Si(110) at 1 ML H coverage (one H on every top-layer Si), reaction aniline → NHPh* + H* (by N-H scission, opening one of the surface's Si-Si bonds), slab cell with a surface area of 1.25 nm² by r²SCAN+rVV10 => H–Si bond length of the newly formed bond in the product 1.50 Å, N–Si bond length of the newly formed bond in the product 1.74 Å